Relaxed structures from a DFT study of Mn on Ge's site at the 90° Shockley partial in Ge (Fd-3m)

They can include metastable forms and reference structures, such as a clean host or a free molecule. Learned potentials proposed many of the starting structures, and made any amorphous part.

The defect in the dipole's cell (Ge575Mn, net moment 3.9 μB), relaxed in r2SCAN:
576
Lattice="19.6666 -19.7399 -0.006 21.9507 19.7399 -0.0039 0 0 16.0607" pbc="T T T"
Ge 17.19 -13.551 0.035
Ge 24.104 -13.555 0.041
Ge 19.501 -12.731 0.032
Ge 26.371 -12.684 0.034
Ge 12.457 -10.278 0.025
Ge 19.465 -10.268 -0.005
Ge 14.795 -9.444 -0.006
Ge 7.798 -6.942 0.048
Ge 10.129 -6.038 0.046
Ge 33.222 -3.061 0.037
Ge 32.103 3.528 0.038
Ge 32.085 6.05 0.028
Ge 34.414 6.958 0.034
Ge 27.416 9.459 -0.004
Ge 22.746 10.281 -0.003
Ge 29.754 10.295 0.024
Ge 15.836 12.694 0.01
Ge 22.711 12.745 0.03
Ge 18.107 13.562 0.02
Ge 25.022 13.569 0.04
Ge 21.934 -16.854 0.089
Ge 17.299 -16.013 0.067
Ge 10.116 -3.516 0.071
Ge 5.275 -2.869 0.106
Ge 39.674 -0.411 0.128
Ge 36.947 2.885 0.069
Ge 9.037 3.031 0.119
Ge 4.539 3.729 0.098
Ge 18.009 16.015 0.061
Ge 24.917 16.031 0.08
Ge 20.28 16.861 0.072
Ge 2.581 0.423 0.181
Ge 37.347 0.428 0.15
Ge 32.867 -0.674 0.348
Ge 4.935 -0.408 0.259
Ge 9.481 0.653 0.551
Ge 30.618 -0.529 1.377
Ge 11.856 0.669 1.501
Ge 29.933 -2.886 1.843
Ge 16.449 -0.411 1.777
Ge 18.812 0.412 1.849
Ge 29.772 -10.218 1.944
Ge 32.069 -7.051 1.939
Ge 27.543 -6.14 1.936
Ge 20.788 -3.692 1.924
Ge 27.626 -3.688 1.925
Ge 13.728 -3.626 1.904
Ge 16.13 -2.86 1.904
Ge 23.129 -2.857 1.93
Ge 23.571 -0.416 1.942
Ge 19.106 2.866 1.905
Ge 12.304 3.05 1.87
Ge 28.536 3.641 1.942
Ge 21.442 3.702 1.924
Ge 14.616 3.76 1.887
Ge 14.675 6.201 1.926
Ge 16.978 6.999 1.949
Ge 10.119 7.107 1.944
Ge 12.423 10.267 1.948
Ge 13.682 -13.577 2.048
Ge 20.662 -13.558 2.047
Ge 16.002 -12.737 2.037
Ge 22.956 -12.727 2.042
Ge 15.974 -10.264 2.006
Ge 22.92 -10.268 2.001
Ge 11.292 -9.415 2.034
Ge 18.301 -9.449 1.997
Ge 25.213 -9.419 1.991
Ge 18.337 -6.981 1.96
Ge 25.242 -6.968 1.959
Ge 11.304 -6.907 2.04
Ge 34.362 -6.254 2.018
Ge 20.668 -6.158 1.957
Ge 13.662 -6.11 1.96
Ge 26.04 0.368 2.012
Ge 26.152 2.847 1.964
Ge 28.563 6.125 1.959
Ge 21.549 6.167 1.956
Ge 30.917 6.933 2.024
Ge 23.881 6.989 1.968
Ge 16.998 9.445 1.982
Ge 30.925 9.438 2.028
Ge 23.912 9.458 1.999
Ge 19.291 10.283 1.994
Ge 26.239 10.281 2.007
Ge 19.251 12.741 2.029
Ge 26.212 12.755 2.042
Ge 21.546 13.57 2.042
Ge 18.477 -16.846 2.089
Ge 20.77 -16.018 2.089
Ge 6.587 -6.145 2.062
Ge 34.307 -3.832 2.061
Ge 6.505 -3.67 2.101
Ge 36.532 -2.893 2.067
Ge 8.824 -2.767 2.118
Ge 33.406 2.772 2.067
Ge 5.686 2.897 2.117
Ge 35.71 3.688 2.063
Ge 7.909 3.827 2.115
Ge 7.848 6.26 2.054
Ge 21.437 16.029 2.08
Ge 23.729 16.858 2.095
Ge 1.468 -0.416 2.185
Ge 36.288 -0.426 2.169
Ge 40.737 0.427 2.161
Ge 33.963 0.332 2.263
Ge 6.046 0.444 2.292
Ge 8.426 -0.325 2.486
Ge 12.928 -0.31 3.581
Mn 30.594 0.502 3.612
Ge 15.327 0.427 3.759
Ge 28.623 -7.013 3.944
Ge 30.92 -6.245 3.93
Ge 30.902 -3.824 3.893
Ge 17.282 -3.693 3.918
Ge 24.187 -3.73 3.942
Ge 19.641 -2.874 3.923
Ge 12.557 -2.76 3.903
Ge 19.936 -0.42 3.857
Ge 22.295 0.418 3.871
Ge 29.683 2.758 3.944
Ge 15.67 2.874 3.885
Ge 22.579 2.875 3.927
Ge 17.99 3.694 3.913
Ge 24.942 3.694 3.937
Ge 11.257 3.936 3.902
Ge 11.26 6.338 3.94
Ge 13.573 7.046 3.937
Ge 19.49 -12.743 4.049
Ge 26.37 -12.686 4.049
Ge 12.466 -10.263 4.04
Ge 19.453 -10.281 4.011
Ge 26.337 -10.25 4.003
Ge 21.762 -9.459 4.004
Ge 14.801 -9.436 4.009
Ge 28.627 -9.433 3.953
Ge 14.827 -6.955 3.972
Ge 21.79 -7.002 3.97
Ge 17.178 -6.159 3.962
Ge 24.096 -6.178 3.967
Ge 33.159 -3.001 4.05
Ge 26.491 -2.935 3.954
Ge 32.105 3.578 4.042
Ge 32.112 6.085 4.032
Ge 18.094 6.155 3.952
Ge 25.039 6.165 3.971
Ge 20.406 6.99 3.965
Ge 27.39 6.974 3.967
Ge 34.429 6.982 4.046
Ge 13.572 9.467 3.951
Ge 20.436 9.453 3.998
Ge 27.416 9.458 4.009
Ge 15.867 10.267 3.994
Ge 22.748 10.279 4.009
Ge 29.756 10.29 4.038
Ge 15.831 12.701 4.033
Ge 22.712 12.744 4.044
Ge 18.101 13.568 4.041
Ge 21.934 -16.855 4.106
Ge 17.281 -16.024 4.088
Ge 17.179 -13.561 4.053
Ge 24.103 -13.557 4.056
Ge 7.8 -6.946 4.064
Ge 10.13 -6.04 4.061
Ge 10.118 -3.517 4.086
Ge 5.276 -2.869 4.122
Ge 36.924 2.876 4.09
Ge 9.039 3.031 4.134
Ge 4.539 3.728 4.114
Ge 25.024 13.567 4.054
Ge 17.999 16.022 4.08
Ge 24.919 16.03 4.096
Ge 20.272 16.864 4.095
Ge 27.062 -0.562 4.151
Ge 32.728 -0.607 4.174
Ge 39.624 -0.413 4.181
Ge 2.583 0.422 4.201
Ge 37.269 0.414 4.221
Ge 4.937 -0.408 4.275
Ge 9.486 0.653 4.565
Ge 29.402 -0.548 5.434
Ge 11.862 0.669 5.514
Ge 16.449 -0.413 5.791
Ge 32.067 -7.063 5.928
Ge 27.538 -3.838 5.947
Ge 20.757 -3.707 5.942
Ge 13.727 -3.628 5.92
Ge 29.782 -2.96 5.871
Ge 16.129 -2.862 5.919
Ge 23.083 -2.874 5.942
Ge 23.328 -0.415 5.908
Ge 18.811 0.41 5.861
Ge 25.656 0.401 5.907
Ge 19.103 2.863 5.919
Ge 26.071 2.852 5.944
Ge 12.307 3.05 5.884
Ge 21.437 3.701 5.933
Ge 28.475 3.655 5.906
Ge 14.62 3.758 5.901
Ge 14.677 6.2 5.939
Ge 15.964 -10.275 6.022
Ge 22.901 -10.291 6.018
Ge 29.771 -10.219 5.958
Ge 18.292 -9.459 6.014
Ge 25.19 -9.457 6.01
Ge 18.324 -6.992 5.977
Ge 25.196 -7.021 5.982
Ge 27.497 -6.251 5.969
Ge 20.651 -6.171 5.973
Ge 34.341 -6.224 6.026
Ge 13.66 -6.113 5.975
Ge 28.539 6.132 5.977
Ge 21.549 6.166 5.969
Ge 30.908 6.915 6.034
Ge 16.98 6.996 5.963
Ge 23.879 6.991 5.979
Ge 10.119 7.106 5.959
Ge 16.999 9.442 5.995
Ge 30.92 9.427 6.047
Ge 23.911 9.459 6.013
Ge 12.423 10.257 5.952
Ge 19.292 10.283 6.008
Ge 26.239 10.281 6.02
Ge 19.251 12.741 6.043
Ge 18.473 -16.851 6.103
Ge 20.765 -16.025 6.104
Ge 13.663 -13.591 6.064
Ge 20.653 -13.569 6.063
Ge 15.987 -12.75 6.055
Ge 22.946 -12.744 6.059
Ge 11.287 -9.421 6.05
Ge 11.301 -6.912 6.057
Ge 6.588 -6.146 6.077
Ge 34.274 -3.788 6.064
Ge 6.508 -3.67 6.116
Ge 36.506 -2.882 6.083
Ge 8.827 -2.767 6.132
Ge 33.357 2.783 6.073
Ge 5.688 2.897 6.132
Ge 35.684 3.671 6.088
Ge 7.91 3.826 6.13
Ge 7.848 6.259 6.069
Ge 26.213 12.755 6.056
Ge 21.546 13.568 6.056
Ge 21.436 16.027 6.095
Ge 23.729 16.856 6.11
Ge 1.469 -0.419 6.201
Ge 36.063 -0.439 6.208
Ge 40.738 0.424 6.18
Ge 33.624 0.307 6.27
Ge 6.051 0.444 6.306
Ge 8.431 -0.324 6.501
Ge 12.93 -0.31 7.597
Ge 28.962 0.344 7.676
Ge 15.329 0.427 7.776
Ge 30.923 -6.287 7.918
Ge 30.9 -3.874 7.873
Ge 17.269 -3.701 7.938
Ge 19.625 -2.88 7.945
Ge 26.486 -2.886 7.93
Ge 12.558 -2.76 7.919
Ge 19.896 -0.422 7.895
Ge 22.234 0.424 7.92
Ge 29.575 2.764 7.923
Ge 15.67 2.874 7.901
Ge 22.559 2.878 7.947
Ge 17.991 3.692 7.929
Ge 24.921 3.702 7.949
Ge 11.26 3.935 7.917
Ge 13.575 7.045 7.95
Ge 19.451 -10.281 8.027
Ge 26.334 -10.261 8.021
Ge 14.785 -9.455 8.025
Ge 21.76 -9.457 8.02
Ge 28.629 -9.457 7.979
Ge 14.815 -6.969 7.989
Ge 21.784 -6.997 7.988
Ge 28.624 -7.044 7.97
Ge 17.167 -6.169 7.979
Ge 24.09 -6.164 7.982
Ge 24.182 -3.707 7.959
Ge 26.653 -0.418 7.951
Ge 18.095 6.152 7.965
Ge 25.031 6.171 7.987
Ge 11.262 6.337 7.954
Ge 20.406 6.989 7.979
Ge 27.381 6.984 7.988
Ge 13.572 9.467 7.961
Ge 20.437 9.452 8.011
Ge 27.412 9.465 8.027
Ge 15.865 10.273 8.001
Ge 22.748 10.279 8.024
Ge 15.824 12.71 8.032
Ge 21.934 -16.858 8.119
Ge 17.279 -16.027 8.102
Ge 17.175 -13.564 8.067
Ge 24.101 -13.562 8.073
Ge 19.487 -12.744 8.064
Ge 26.369 -12.693 8.067
Ge 12.446 -10.291 8.056
Ge 7.8 -6.946 8.079
Ge 10.13 -6.04 8.077
Ge 10.119 -3.518 8.101
Ge 33.136 -2.999 8.083
Ge 5.278 -2.87 8.136
Ge 36.919 2.875 8.101
Ge 9.042 3.03 8.15
Ge 32.053 3.497 8.061
Ge 4.539 3.725 8.129
Ge 32.059 6.028 8.057
Ge 34.394 6.941 8.063
Ge 29.754 10.29 8.054
Ge 22.713 12.743 8.058
Ge 18.097 13.57 8.05
Ge 25.025 13.567 8.068
Ge 17.991 16.026 8.09
Ge 24.921 16.029 8.109
Ge 20.265 16.863 8.104
Ge 39.585 -0.416 8.169
Ge 2.588 0.421 8.212
Ge 37.208 0.407 8.198
Ge 4.941 -0.409 8.289
Ge 32.643 -0.615 8.424
Ge 9.492 0.652 8.58
Ge 30.279 -0.652 9.437
Ge 11.868 0.669 9.532
Ge 16.436 -0.413 9.819
Ge 32.071 -7.066 9.939
Ge 27.565 -3.748 9.934
Ge 13.724 -3.63 9.938
Ge 29.874 -3.028 9.885
Ge 16.124 -2.864 9.94
Ge 23.311 -0.408 9.946
Ge 18.791 0.412 9.898
Ge 19.097 2.865 9.94
Ge 12.309 3.051 9.901
Ge 28.454 3.656 9.945
Ge 14.622 3.758 9.918
Ge 15.962 -10.276 10.037
Ge 22.91 -10.279 10.032
Ge 29.775 -10.231 9.98
Ge 18.29 -9.459 10.029
Ge 25.202 -9.438 10.023
Ge 18.321 -6.992 9.994
Ge 25.219 -6.993 9.99
Ge 20.648 -6.169 9.991
Ge 27.518 -6.187 9.966
Ge 34.349 -6.238 10.039
Ge 13.657 -6.116 9.992
Ge 20.753 -3.706 9.962
Ge 23.079 -2.867 9.963
Ge 25.63 0.437 9.961
Ge 26.049 2.878 9.968
Ge 21.43 3.705 9.958
Ge 28.532 6.136 9.995
Ge 14.678 6.2 9.955
Ge 21.545 6.169 9.988
Ge 16.982 6.994 9.975
Ge 23.875 6.994 9.999
Ge 10.122 7.097 9.978
Ge 17 9.441 10.002
Ge 23.909 9.461 10.03
Ge 12.426 10.254 9.964
Ge 19.293 10.28 10.021
Ge 26.236 10.285 10.038
Ge 18.474 -16.85 10.114
Ge 20.768 -16.022 10.117
Ge 13.661 -13.591 10.078
Ge 20.657 -13.564 10.077
Ge 15.987 -12.75 10.069
Ge 22.951 -12.735 10.073
Ge 11.284 -9.425 10.066
Ge 11.299 -6.914 10.073
Ge 6.588 -6.145 10.091
Ge 34.279 -3.806 10.075
Ge 6.509 -3.67 10.13
Ge 36.508 -2.887 10.099
Ge 8.827 -2.767 10.147
Ge 33.365 2.777 10.1
Ge 5.689 2.895 10.146
Ge 35.69 3.674 10.098
Ge 7.911 3.824 10.145
Ge 7.85 6.255 10.085
Ge 30.898 6.916 10.057
Ge 30.916 9.427 10.063
Ge 19.251 12.739 10.052
Ge 26.212 12.757 10.072
Ge 21.546 13.566 10.068
Ge 21.437 16.026 10.104
Ge 23.729 16.855 10.12
Ge 1.46 -0.42 10.201
Ge 36.127 -0.435 10.246
Ge 40.723 0.423 10.168
Ge 6.056 0.444 10.319
Ge 33.734 0.324 10.376
Ge 8.433 -0.325 10.514
Ge 12.931 -0.31 11.621
Ge 29.264 0.332 11.554
Ge 15.33 0.427 11.807
Ge 30.94 -6.312 11.948
Ge 30.944 -3.91 11.909
Ge 26.532 -2.861 11.941
Ge 12.557 -2.76 11.936
Ge 19.902 -0.419 11.924
Ge 26.87 -0.412 11.859
Ge 29.64 2.778 11.925
Ge 15.671 2.876 11.922
Ge 11.259 3.933 11.935
Ge 19.458 -10.274 12.041
Ge 26.337 -10.254 12.034
Ge 14.789 -9.45 12.041
Ge 21.769 -9.447 12.034
Ge 28.627 -9.441 11.986
Ge 14.818 -6.965 12.005
Ge 21.8 -6.985 12
Ge 28.626 -7.022 11.974
Ge 17.169 -6.166 11.996
Ge 24.11 -6.147 11.993
Ge 17.272 -3.698 11.957
Ge 24.214 -3.687 11.964
Ge 19.629 -2.876 11.966
Ge 22.242 0.429 11.96
Ge 22.559 2.883 11.97
Ge 17.992 3.693 11.953
Ge 24.918 3.712 11.982
Ge 18.094 6.154 11.984
Ge 25.028 6.178 12.01
Ge 11.262 6.334 11.974
Ge 13.574 7.046 11.965
Ge 20.407 6.987 12.001
Ge 27.378 6.986 12.007
Ge 13.572 9.468 11.977
Ge 20.436 9.45 12.028
Ge 27.411 9.467 12.043
Ge 15.871 10.26 12.012
Ge 22.749 10.274 12.044
Ge 15.836 12.691 12.041
Ge 21.937 -16.855 12.131
Ge 17.287 -16.02 12.113
Ge 17.181 -13.558 12.081
Ge 24.103 -13.558 12.086
Ge 19.493 -12.737 12.078
Ge 26.371 -12.689 12.08
Ge 12.451 -10.283 12.072
Ge 7.798 -6.945 12.095
Ge 10.129 -6.04 12.093
Ge 10.118 -3.517 12.118
Ge 33.173 -3.024 12.107
Ge 5.276 -2.87 12.149
Ge 36.93 2.877 12.115
Ge 32.087 3.526 12.082
Ge 4.54 3.728 12.142
Ge 32.073 6.048 12.075
Ge 34.405 6.952 12.079
Ge 29.753 10.291 12.07
Ge 22.713 12.74 12.073
Ge 18.103 13.565 12.063
Ge 25.023 13.567 12.084
Ge 18.003 16.02 12.1
Ge 24.919 16.029 12.122
Ge 20.275 16.861 12.116
Ge 39.628 -0.414 12.185
Ge 2.588 0.422 12.213
Ge 37.275 0.415 12.219
Ge 9.039 3.03 12.165
Ge 4.94 -0.409 12.296
Ge 32.724 -0.639 12.475
Ge 9.484 0.652 12.597
Ge 30.358 -0.639 13.467
Ge 11.857 0.668 13.548
Ge 16.455 -0.412 13.846
Ge 27.602 -3.732 13.95
Ge 29.917 -3.015 13.9
Ge 23.43 -0.403 13.933
Ge 18.822 0.411 13.936
Ge 25.801 0.423 13.924
Ge 12.306 3.049 13.918
Ge 14.617 3.764 13.934
Ge 22.917 -10.271 14.046
Ge 29.773 -10.218 13.992
Ge 18.299 -9.451 14.044
Ge 25.209 -9.428 14.037
Ge 32.081 -7.074 13.971
Ge 18.333 -6.985 14.007
Ge 25.232 -6.98 14.004
Ge 34.368 -6.267 14.048
Ge 20.663 -6.159 14.004
Ge 27.533 -6.173 13.98
Ge 13.659 -6.112 14.008
Ge 20.779 -3.696 13.973
Ge 13.726 -3.627 13.954
Ge 16.128 -2.861 13.958
Ge 23.114 -2.855 13.972
Ge 19.107 2.865 13.963
Ge 26.091 2.876 13.974
Ge 21.443 3.699 13.989
Ge 28.489 3.652 13.953
Ge 28.547 6.134 14.001
Ge 14.674 6.206 13.973
Ge 21.549 6.164 14.011
Ge 16.979 6.998 13.993
Ge 23.881 6.984 14.03
Ge 10.119 7.106 13.991
Ge 16.999 9.443 14.023
Ge 12.428 10.25 13.987
Ge 19.292 10.281 14.037
Ge 18.484 -16.845 14.127
Ge 20.775 -16.016 14.13
Ge 13.673 -13.582 14.094
Ge 20.663 -13.558 14.091
Ge 15.997 -12.742 14.084
Ge 22.956 -12.729 14.087
Ge 15.97 -10.268 14.052
Ge 11.288 -9.42 14.081
Ge 11.301 -6.91 14.088
Ge 6.586 -6.144 14.107
Ge 34.32 -3.846 14.085
Ge 6.505 -3.669 14.146
Ge 36.533 -2.894 14.112
Ge 33.391 2.78 14.12
Ge 35.708 3.683 14.113
Ge 7.848 6.259 14.1
Ge 30.908 6.924 14.074
Ge 30.92 9.433 14.078
Ge 23.911 9.455 14.053
Ge 26.237 10.284 14.056
Ge 19.253 12.738 14.069
Ge 26.21 12.757 14.089
Ge 21.548 13.566 14.083
Ge 21.439 16.025 14.119
Ge 23.731 16.856 14.136
Ge 8.823 -2.766 14.163
Ge 1.485 -0.417 14.214
Ge 36.199 -0.434 14.249
Ge 40.766 0.431 14.178
Ge 5.686 2.897 14.162
Ge 7.908 3.827 14.16
Ge 6.044 0.443 14.335
Ge 33.837 0.334 14.376
Ge 8.424 -0.324 14.531
Ge 12.922 -0.31 15.63
Ge 29.365 0.334 15.576
Ge 15.317 0.43 15.812
Ge 30.96 -3.881 15.945
Ge 19.988 -0.42 15.944
Ge 26.976 -0.414 15.897
Ge 29.662 2.784 15.945
Ge 15.667 2.877 15.934
Ge 11.256 3.936 15.948
Ge 26.34 -10.248 16.049
Ge 21.776 -9.441 16.049
Ge 28.629 -9.429 16.002
Ge 14.825 -6.96 16.018
Ge 21.81 -6.979 16.015
Ge 28.633 -7.008 15.994
Ge 30.944 -6.288 15.97
Ge 17.178 -6.161 16.009
Ge 24.121 -6.138 16.008
Ge 17.286 -3.693 15.968
Ge 24.238 -3.678 15.979
Ge 19.649 -2.871 15.977
Ge 26.561 -2.854 15.96
Ge 12.554 -2.76 15.95
Ge 22.38 0.408 15.99
Ge 22.598 2.87 15.991
Ge 17.987 3.698 15.965
Ge 24.966 3.669 16.015
Ge 25.049 6.149 16.032
Ge 18.092 6.158 16
Ge 11.26 6.338 15.986
Ge 13.572 7.05 15.985
Ge 20.404 6.993 16.014
Ge 27.394 6.974 16.023
Ge 13.571 9.473 16.003
Ge 20.435 9.455 16.044
Ge 15.87 10.263 16.035
